Simulation summary

rhombohedral MoS₂, interstitial Pt atom / DD-RSH-CAM (remark: a lower state may be missing; a further charge may be stable; this method missed its lab check) / only stable charge state 0.00 e
Au(111) with 3.4 F per nm² on its terrace, etch step *AuF + *F → AuF2(g) (the Au is an adatom, and takes F from the terrace), 1.16 nm² cell / transition-state theory on r2SCAN+rVV10 (remark: not checked against measurements; the products lie above the transition state) / log10 of the rate constant (s⁻¹) from an intermediate at 25 °C 6.8 / log10 of the rate constant (s⁻¹) from an intermediate at 250 °C 9.3 / log10 of the rate constant (s⁻¹) from an intermediate at 600 °C 10.6
MeOH adsorbed on GaN(10-10), with one NH2 on each top Ga and one H on each top N, coverage 1.01 per nm², intact / r2SCAN+rVV10 / min. d(H···N), H-bond with the adsorbed molecule's O-H as the donor 1.66 Å / largest-magnitude change in O-H bond length on adsorption (signed) 0.059 Å / largest-magnitude change in C-O bond length on adsorption (signed) -0.005 Å / largest-magnitude change in C-H bond length on adsorption (signed) 0.004 Å
the aqueous cleavage of the Si-H bond of SiH2(OH)-H by HF, 3 further explicit waters, etchant at 1 mol/L, associative path / ωB97M-V/SMD//B3LYP-D4 (remark: this method missed its lab check; the change with temperature is unreliable) / Gibbs free energy barrier at 80 °C (largest rise from the reactants or any preceding minimum) 72.3 kJ mol⁻¹ / common logarithm of the transition-state theory (TST) rate per bond per second in 1 molar etchant at 80 °C 2.2
TiSi₂ (#63), V_Ti–Ar complex / RPBE on rescaled r2SCAN geometries (remark: not checked against measurements; the lowest interstitial has a host atom off its site, which may take a high barrier to reach; the small cell strains the interstitial, raising its energy) / log10 of the vacancy concentration per host atom required to trap 50% of the Ar at 100 °C -55.9 / log10 of the vacancy concentration per host atom required to trap 50% of the Ar at 400 °C -30.9 / log10 of the vacancy concentration per host atom required to trap 50% of the Ar at 800 °C -19.3
MFM capacitor at V = 0 (film: Pca21 ZrO₂ (001), both electrodes: W (110)), 8 cation planes thick, bcc W strained to fit the film, abrupt single-domain model, polarization counted from cubic fluorite, with 1/2 O removed for each outermost cation at its top interface, polarized toward the top interface / PBEsol with a finer k-mesh on r2SCAN+rVV10 geometries (remark: not checked against measurements; includes any change in the interface's reconstruction) / relative formation energy ΔEf (stoichiometric interface as zero, O₂ reservoir at 0 K, uncorrected) 4.44 eV per O removed
initially clean Al(110) surface with O at a coverage of 13.3 × 10¹⁴ cm⁻², recoil ejection of O from the surface, single trajectory, topmost O bonded to 2 Al atoms of the slab and given 10.72 eV of kinetic energy along the outward normal, 0.90 nm² supercell, T = 0 K / r2SCAN molecular dynamics / ΔE_pot(t = 4.86 fs) 1.64 eV / ΔE_pot(t = 10.49 fs) 4.78 eV / ΔE_pot(t = 16.59 fs) 7.05 eV / ΔE_pot(t = 26.66 fs) 8.28 eV / ΔE_pot(t = 39.33 fs) 9.04 eV / ΔE_pot(t = 54.89 fs) 9.23 eV
hydroxylated α-Al₂O₃(0001) (15.3 bridging OH nm⁻²), reaction O-AlMe(OiPr)* + N2O → O-Al(OMe)(OiPr)* + N2 (oxidant's insertion; following O-H* + AlMe2(OiPr) → O-AlMe(OiPr)* + CH4; the grafted Al is bonded to one O and one OH of the surface), simulation box cross-sectional area: 1.37 nm2 / RPBE//r2SCAN+rVV10 (remark: not checked against measurements) / reactant adsorption energy (negative if bound) 0.10 eV / ΔE from infinitely separated reactants to infinitely separated products -2.78 eV / reaction energy from isolated reactants to adsorbed products (before desorption) -2.67 eV / desorption energy E_des of the gaseous product -0.11 eV
Si-terminated IrSi(011) (axes b < a < c) precovered with 2.5 CH₂CHCH₂ per nm² with adsorbed atomic I, slab area 1.57 × 10⁻¹⁴ cm² per cell / RPBE//rev-vdW-DF2 (remark: the same calculation in rev-vdW-DF2 missed its lab check on clean surfaces) / binding energy to the surface (negative if bound) -1.60 eV / adsorption energy difference from the bare surface (positive if weaker) 0.54 eV
amorphous SiO₂ sandwiched between Ru(0001) electrodes with 1.1 additional O atoms/nm², Si on Ru's site (in the electrode's outer plane; nearest its centre are Si at 0.0 Å, Ru at 2.5 Å and Ru at 2.5 Å) in a stack / PBEsol on r2SCAN geometries (remark: atoms' shifts narrowly missed their lab check; one small model of the interface) / defect-induced Si 2p core-level binding-energy shift without final-state effects, for an individual atom 3.8 Å from the defect centre -0.44 eV / defect-induced Ru 3d core-level binding-energy shift without final-state effects, for an individual atom 4.0 Å from the defect centre 0.03 eV
H interstitial in amorphous In-Sb-O (In:Sb = 5:1), H sitting 1.76 Å from the Sb it is bonded to, first O neighbour of H at 2.39 Å, defect in the -1 charge state / r2SCAN meta-GGA (remark: a learned potential made the glass; this method's wavenumbers just missed their lab check) / highest H vibrational frequency in the harmonic approximation 1712 cm^-1 / Bader charge of H -0.43 e
MoC (P-6m2), Cd on C's site, rich limits set by the pure elements or spontaneous vacancies, ignoring other compounds / PBEsol on r2SCAN geometries (remark: not checked against measurements) / solution energy of Cd under Mo-rich conditions, relative to bulk Cd 9.08 eV / solution energy of Cd under C-rich conditions, relative to bulk Cd 9.53 eV
InN (P63mc) with C on 2.78% of the In sites (8.9×10²⁰ cm⁻³), periodic array of neutral dopants, at the undoped r2SCAN lattice, site symmetry m, no spin-orbit coupling / HSE06 on r2SCAN geometries (remark: this method missed its lab check) / calculated bandgap shift of the undoped host with the same number of added electrons and a uniform compensating background -0.088 eV / absorption-edge blueshift for the pristine host with as many added electrons and a uniform compensating background 1.678 eV / electron optical effective mass (undoped host, same electron concentration, jellium background) 0.381 m_0 / unscreened plasma frequency of the undoped host with the same number of electrons in a jellium background 1.80 eV
zinc-blende ZnSe, pair made of Se-site N and Zn-site Al, charge 0, C3v symmetry, local vibrational mode: the 2nd highest of 4, 2-fold degenerate / r2SCAN meta-GGA / harmonic ¹⁴N → ¹⁵N isotope shift for the defect N atom -15.0 cm^-1
HfO₂:Lu (Pca2₁, 6.25% cation-site substitution, 1.56% of O sites vacant for charge balance), (001)-oriented film at -2% biaxial strain, single Hf₃₀Lu₂O₆₃ special quasirandom structure / r2SCAN+rVV10 / effective CN of Lu 6.3 / average bond length of Lu 2.196 Å / effective CN of Hf 6.7 / average bond length of Hf 2.113 Å / effective CN of O 3.4 / average bond length of O 2.115 Å
substitutional Rh at a site 4.6 Å below the Nb(110) surface / BEEF-vdW on rescaled rev-vdW-DF2 geometries (remark: the same calculation in rev-vdW-DF2 missed its lab check on pure metals) / E_f(Rh_Nb) with respect to solid Rh and Nb -1.30 eV